DFT (r2SCAN) gives the (110) facet of B2 CaHg an E_vac − EF of 3.16 eV.
DFT (r2SCAN) gives the (110) facet of orthorhombic CaNi3Zn2 in #65 (spin polarization neglected) an E_vac − EF of 3.02 eV.
DFT (r2SCAN) gives the (113) facet of orthorhombic FeCoB in #69 an E_vac − EF of 4.73 eV.
DFT (r2SCAN) predicts that the (110) facet of cubic Co2GaSn in #225 has an E_vac − EF of 4.51 eV.
DFT (r2SCAN) predicts that the (100) surface of B2 TiOs in Pm-3m has an E_vac − EF of 3.24 eV.
DFT (r2SCAN) gives the (001) facet of monoclinic Ba2AgAu2 in #12 an E_vac − EF of 2.20 eV.
DFT (r2SCAN) gives the (11-20) surface of ThFeCo4 in P-6m2 an E_vac − EF of 3.92 eV.
DFT (r2SCAN) gives the (116) facet of tetragonal ScTi2Al5 in #139 an E_vac − EF of 4.07 eV.
DFT (r2SCAN) predicts that the (30-31) facet of hexagonal ordered Zr0.25Ti0.75 in #194 has an E_vac − EF of 3.79 eV.
DFT (r2SCAN) predicts that the (130) facet of orthorhombic BiSc6Te4 in #63 has an E_vac − EF of 3.41 eV.
DFT (r2SCAN) predicts that the (10-11) facet of hexagonal ZrCo6Ge6 in #191 (spin polarization neglected) has an E_vac − EF of 4.88 eV.
DFT (r2SCAN) gives the (210) facet of tetragonal HfCu4Si2 in #136 an E_vac − EF of 4.39 eV.
DFT (r2SCAN) gives the (001) facet of monoclinic Sr4Ni3C5 in #12 (spin polarization neglected) an E_vac − EF of 1.29 eV.
DFT (r2SCAN) predicts that the (312) facet of tetragonal TiW7 in #123 has an E_vac − EF of 4.18 eV.
DFT (r2SCAN) predicts that the (001) facet of orthorhombic Ta6Mo5Fe in #71 has an E_vac − EF of 4.71 eV.
DFT (r2SCAN) gives the (111) surface of NbNi in Cmcm (no spin) an E_vac − EF of 4.42 eV.
DFT (r2SCAN) predicts that the (110) facet of tetragonal FeRh3Al4 in #123 has an E_vac − EF of 4.84 eV.
DFT (r2SCAN) predicts that the (110) facet of 1212-type TlSr2CaCu2O7 has an E_vac − EF of 5.35 eV.
DFT (r2SCAN) predicts that the (001) facet of tetragonal Mn4Co5Ga in #123 has an E_vac − EF of 4.40 eV.
DFT (r2SCAN) predicts that the (112) facet of tetragonal Zr2Rh5Ga in #123 has an E_vac − EF of 4.52 eV.
DFT (r2SCAN) predicts that the (40-3) facet of monoclinic V7W2Mo2 in #12 has an E_vac − EF of 4.73 eV.
DFT (r2SCAN) gives the (001) facet of orthorhombic YWC2 in #62 an E_vac − EF of 4.40 eV.
DFT (r2SCAN) predicts that the (100) facet of tetragonal LiTiO2 in #141 has an E_vac − EF of 2.11 eV.
DFT (r2SCAN) gives the (001) facet of tetragonal FePd6Bi in #123 an E_vac − EF of 4.22 eV.
DFT (r2SCAN) predicts that the (211) facet of L12 TaRh3 in #221 has an E_vac − EF of 4.49 eV.
DFT (r2SCAN) gives the (010) surface of V3Mo2B6 in Cmmm an E_vac − EF of 4.69 eV.
DFT (r2SCAN) predicts that the (130) facet of monoclinic Ba3PdIn2 in #15 has an E_vac − EF of 2.07 eV.
DFT (r2SCAN) predicts that the (11-23) surface of V3Ru4Si in R-3m has an E_vac − EF of 4.23 eV.
DFT (r2SCAN) gives the (310) surface of NaWO3 in Pm-3m an E_vac − EF of 3.87 eV.
DFT (r2SCAN) predicts that the (10-11) facet of rhombohedral LiFe6Ge4 in #166 has an E_vac − EF of 4.18 eV.
DFT (r2SCAN) predicts that the (001) facet of orthorhombic MgNi2Si2 in #63 (spin polarization neglected) has an E_vac − EF of 3.08 eV.
DFT (r2SCAN) predicts that the (112) facet of tetragonal HfCo2B2 in #139 (spin polarization neglected) has an E_vac − EF of 4.69 eV.